Computed values

Crystal & Symmetry & Method & Remark & Directionally averaged hole effective mass (harmonic mean) [m0] \\
\hline
CsRb5C2O6F2 & Pm & DFT (PBEsol) & doubtful & 4.437 \\